Simulation summary

HSE06 ΔSCF gives an O atom (bonded to 2 Zr at 1.92 to 1.93 Å with an angle of 151°; 2.9 Å from the defect's centre; 2.9 Å into the amorphous ZrO2 from the interface) at an O vacancy (charge 0; 5.7 Å into the amorphous ZrO2 from the interface) in a stack of a-ZrO2 on a-Al2O3 (remark: atoms' shifts narrowly missed their lab check; one small model of the interface; includes a wider rearrangement of the stack) an O 1s core-level shift with respect to the mean binding energy in the interior of a-ZrO2 without the defect of -0.19 eV.

r2SCAN+rVV10 predicts that an antiparallel bilayer of H-WTe2 on GaS with its upper layer shifted 5/12 of the cell's long diagonal from AbbA AcA stacking (letters read from the bottom, capitals for anions, all layers strained to one lattice, AbbA BaB stacking at 1/3) (remark: not checked against measurements) has an energy with respect to the AbbA BaB stacking configuration of 9.68 meV per unit cell, an interlayer separation measured between the facing planes of atoms of 3.470 angstrom and a change in electrostatic potential from the bottom vacuum to the top vacuum of -11.6 mV.

HSE06-D3(BJ)//r2SCAN+rVV10 with a ωB97M-V cluster correction predicts that the reaction Ga-N-H* + BCl3 → Ga-N-BCl2* + HCl (next cycle's ligand exchange; following N-H* + GaMe3 → N-GaMe2* + CH4 and then N-GaMe2* + NH3 → N-GaMe(NH2)* + CH4 and then N-GaMe(NH2)* + NH3 → N-Ga(NH2)2* + CH4; the grafted Ga is bonded to one N and one NH2 of the surface) on NH2/NH-terminated β-Si3N4(0001) (6.0 and 6.0 nm⁻², respectively) (in-plane supercell area of 1.50 nm²) (remark: r2SCAN+rVV10 missed its lab check on barriers) has an E_act (adsorbed reactants → TS) of 0.93 eV, a saddle-point energy relative to the reactant asymptote of -1.35 eV, a reverse activation barrier E_a,r with respect to the adsorbed products of 0.06 eV and an overall barrier for reaction and desorption, taken as the largest uphill energy difference from any earlier to any later state of 1.49 eV.

r2SCAN with semicore states gives an In atom (bonded to 6 O at 2.09 to 2.35 Å) in amorphous In-Ga-Zn oxide (In:Ga:Zn = 3:1:1) (defect-free, quenched sample 7) (remark: such values missed their lab check, which had only other elements; a learned potential made the glass; the sign means little, as η is near 1) a ¹¹⁵In quadrupole coupling C_Q (eQV_zz/h) of 138 MHz.

r2SCAN on HSE06 geometries gives In on Hf's site next to interstitial Li in monoclinic HfO2 (P21/c) (charge -1, spin 1/2, about C1 symmetry, nucleus: Hf with 7 O at 2.07 to 2.24 Å and 1 Li at 2.53 Å, with the most spin) (remark: this charge is never the stable one) a ∫(ρ↑ − ρ↓) dV over the atom's Voronoi cell of 0.278 electrons.

PBEsol on r2SCAN geometries gives H on O's site (1.6 Å into the monoclinic HfO2(001) from the electrode's outer plane; nearest its centre are H at 0.0 Å, Ti at 1.8 Å and Hf at 2.0 Å) in a stack of m-HfO2(001) between two Ti3AlC(001) contacts (remark: atoms' shifts narrowly missed their lab check; one small model of the interface; the stack's own moments are left out) an initial-state O 1s BE shift due to the defect for the atom with the higher of 2 distinct values 3.7 Å from its center of 0.02 eV, an initial-state C 1s XPS shift produced by the defect at a single atomic site 3.7 Å from its center of 0.05 eV, an initial-state O 1s XPS shift produced by the defect at a single atomic site 3.8 Å from its center of -0.02 eV and an initial-state Ti 2p XPS shift produced by the defect at a single atomic site 3.8 Å from its center of -0.05 eV.

ωB97M-V/SMD//B3LYP-D4 gives INT3 of Si-O bond hydrolysis in the Si(OSiH3)(OH)2-OSiH3 cluster model of SiO2 in water (4 further explicit waters, in pure water, associative path; at this point: adduct) a Wiberg bond order (WBO) of the silicon–oxygen bond to the leaving group of 0.30, an IAO partial charge of the central Si of 1.87 e and an IAO partial charge of the leaving oxygen atom of -0.85 e.

r2SCAN+rVV10 gives the surface formed by adsorbing HF on bare rutile SnO2(110) at an areal density of 2.3 nm⁻² (surface area of 1.29 nm² per cell) (remark: from a provisional projection; sensitive to the slab's thickness) a mean ICOHP for F-Sn pairs where the added F binds to 1 Sn of -5.32 eV and an average covalent bond order ICOBI between F and Sn for newly added F bonded to 1 Sn of 0.50.

r²SCAN gives a complex of carbon on the sulfur site and titanium on the molybdenum site in 2H-molybdenum disulphide (P63/mmc) (2H polytype, at the measured lattice, charge 0, atom: C with 2 Mo at 1.99 to 2.00 Å, 1 S at 2.01 Å and 1 Ti at 2.05 Å, part of the defect) a net Bader charge on C in the ground state of -0.89 e.

r²SCAN predicts that tungsten on the beryllium site in wurtzite beryllia (remark: this charge state isn't settled) has a Bader charge on W for defect charge state q = +1 of 1.81 e and a Bader charge on W for defect charge state q = -4 of -1.47 e.

r²SCAN gives an extra S atom in amorphous W2N (in one cell, at the highest saddle of the easiest endless path, with nearby atoms W 2.28, W 2.28, W 2.32, W 2.36, N 2.40, N 2.58, W 2.86 Å away, without zero-point energy) (remark: not checked against measurements; a most stable site has a host atom moved to another place, and a lower one may have been missed; an unconverged hop may be higher; for H in metallic glasses such barriers are mostly above the measured ones; a learned potential made the glass) an activation energy for diffusion of 3.45 eV.

rev-vdW-DF2 gives the reaction Si2Cl6* → 2 SiCl3* on Ni-terminated δ-Ni2Si(100) (axes b < a < c) precovered with 1.9 CH2CHCH2 per nm² (1.05 nm² cell) (remark: this method missed its lab check on clean surfaces' barriers; the barrier may be too high, as the path starts above the reactants' lowest state; the layer rearranges into a higher form than its reference, and a lower one may exist) an E_TS − E_IS, with the adsorbed reactant as initial state of 1.59 eV and a transition-state energy referenced to the vapour-phase reactant of 0.56 eV.

r2SCAN with half a core hole predicts that an O atom (neighbours Zn at 1.92 Å (which has 4 O), Zn at 2.08 Å (4 O), In at 2.16 Å (5 O), In at 2.28 Å (5 O); 3.24 Å from the defect) at an O vacancy (charge +2; the missing O was bonded to 1 In, 1 Ga and 1 Zn; nearest metals In at 2.6 Å, Zn at 2.7 Å, Zn at 2.8 Å, Ga at 2.9 Å and In at 3.1 Å) in amorphous InGaZnO4 cooled from the melt at 270 K/ps (broadening = 1 eV, energy calibrated to expt. ZnO peak) (remark: not checked against measurements; a learned potential made the glass; includes a lasting rearrangement of the glass) has an O K-edge σ_abs at peak 1 of 4 of 1.04 Mb, an O K-edge XANES peak height (absolute cross section, 2nd of 4 peaks) of 1.02 Mb, an O K-edge absorption cross section at the 3rd of 4 peaks of 0.57 Mb and an O K-edge NEXAFS peak height (absolute cross section, 4th of 4 peaks) of 0.46 Mb.

RPBE on rescaled r2SCAN geometries (VASP) predicts that Pd replacing Ag at the coherent twin interface with (111) twin plane in Ag (elemental silver) (Fm-3m) (remark: not checked against measurements) has an E_seg at the site nearest the fault plane, negative for binding of 0.011 eV and a segregation energy at the lowest-energy site near the fault (negative = bound) of 0.006 eV.

HSE06-D3(BJ)//r2SCAN+rVV10 predicts that the reaction N-AlCl2* + NH2 → N-AlCl(NH2)* + Cl (ligand's substitution by a radical; following N-H* + AlCl3 → N-AlCl2* + HCl; the grafted Al is bonded to one N and two NH2 of the surface) on AlN (10-10) facet with one Al–NH2 bond per top Al and one N–H bond per top N (in-plane supercell area of 0.93 nm²) (remark: not checked against measurements; a barrierless path may exist) has an E_act (adsorbed reactants → TS) of 0.53 eV, a saddle-point energy relative to the reactant asymptote of 0.29 eV, a reverse activation barrier E_a,r with respect to the adsorbed products of 0.78 eV and an overall barrier for reaction and desorption, taken as the largest uphill energy difference from any earlier to any later state of 1.30 eV.

HSE06 (partly with r2SCAN force constants) + T-matrix gives potassium on the gallium site in wurtzite gallium(III) nitride (P63mc) (charge state -2) (remark: not checked against measurements; the defect's scattering is probably a little low; a charged defect's resonance can depend on the cell's size) a lowest phonon scattering resonance frequency (sharp or broad) from phase-shift analysis of 2.9 THz.

RPBE//rev-vdW-DF2 predicts that CH4 adsorbed on Si-terminated C54-TiSi2(111) precovered with 10.3 CH3 per nm² (1.36 nm² cell) (remark: the same calculation in rev-vdW-DF2 missed its lab check on clean surfaces; the surface itself rearranges; the layer rearranges into a lower form than its reference; the layer has a lower arrangement that the search missed; may include a further rebuilding of the surface) has a chemisorption or physisorption energy (negative if bound) of 0.06 eV and a coverage-induced change in adsorption energy from the clean surface (positive if weaker) of 0.00 eV.

LAK on r2SCAN geometries gives a Zn atom (bonded to 4 O; 3.03 Å from the defect) at interstitial H (charge +1; as a hydroxyl; nearest metals Ga at 2.5 Å, Zn at 2.6 Å, Zn at 2.9 Å, Zn at 2.9 Å and Zn at 3.0 Å) in amorphous gallium zinc oxide with an atomic Ga:Zn ratio of 1:5 (remark: such values missed their lab check; a learned potential made the glass) a QCC C_Q for Zn-67 of 24.8 MHz.

optB86b-vdW on r2SCAN geometries gives interstitial Ga in TaC (Fm-3m) (remark: not checked against measurements; it pushes an atom of C off its site) a solution energy of Ga relative to bulk Ga of 8.74 eV.

HSE06 gives hydrogen on the tellurium site in zincblende cadmium telluride (F-43m) (remark: spin-orbit coupling matters here, and is left out; this method missed its lab check) a trap level E_t − E_v (+/−) of 1.38 eV and a trap depth E_c − E_t (+/−) of 0.19 eV.

RPBE ΔSCF on r2SCAN+rVV10 geometries gives a C atom (in C2H6Al; bonded to 3 H and Al) of the adsorbed product of the step AlMe3 → AlMe2* + Me* on bare Cu(100) (coverage 0.99 per nm²) (remark: not checked against measurements; the product may have lower forms) a vacuum-referenced C 1s BE shift (adsorbate-free substrate's work function added) from the vapor-phase AlMe3 value for C with bonds to 3 H and Al of -1.69 eV.

ωB97M-V/SMD//B3LYP-D4 gives acid hydrolysis of the Si–O bond in the SiO2 cluster model Si(OSiH3)(OH)2-OSiH3 by aqueous H3O⁺ (4 additional explicit water molecules, 1 M etchant, associative mechanism) (remark: this method missed its lab check; probably too high, as the hydronium must stay beside the bond) a gas-phase electronic contribution to ΔG‡ at 25 °C of -31.2 kJ/mol, a ΔΔG‡_solv (continuum model, 25 °C) of 44.2 kJ/mol, a ZPE correction to the activation free energy at 25 °C of 5.3 kJ/mol, a thermal enthalpy component of the free energy barrier at 25 °C of -5.6 kJ/mol and a -TΔS term in the Gibbs free energy barrier at 25 °C of 68.5 kJ/mol.

r²SCAN predicts that interstitial H near the interface of ZrO2/SiO2 on Si(001) (0.7 Å into the amorphous SiO2 from interface 1, the upper (001) face of Si against SiO2, bonded to 2 Si at charge +1, bonded to 1 Zr at charge -1) (remark: one site in one model; one charge is only metastable; its rebonding leaves an atom further out short of a bond; its depth differs with its charge; the same calculation in HSE06 missed its lab check) has a 0/-1 CTL with respect to the VBM of Si of -0.73 eV.

r2SCAN-D4/SMD//B3LYP-D4 with no outer waters and a literature proton hydration energy predicts that the redox pair [TiCl3(H2O)3]⁺/[TiCl3(H2O)3]⁰ (aqueous, n = 1) (remark: the same calculation in ωB97M-V/SMD missed its lab check; the method's mean absolute error on like measurements is 0.26 V) has a standard reduction potential on the SHE scale of 0.31 V.